Simulation summary

At the scalar-relativistic MP2 level, a two-atom system of uncharged S and Zr in free space (lowest-energy state found, zero impact parameter, as a function of c.m. collision energy) (remark: not checked against measurements) shows a closest-approach distance at 1 eV of 1.650 angstrom, a closest-approach distance at 3 eV of 1.604 angstrom, a closest-approach distance at 10 eV of 1.488 angstrom, a closest-approach distance at 30 eV of 1.302 angstrom, a closest-approach distance at 300 eV of 0.782 angstrom and a closest-approach distance at 1000 eV of 0.533 angstrom.